First-principles data

PET-MAD-S 1.6 (machine-learned potential) gives WAu₂S₄ (space group C2/m) (remark: doubtful: it includes the strain energy of another functional's geometry) an energy per atom referenced to the P4̄2m atomic arrangement of 97.73 meV atom⁻¹.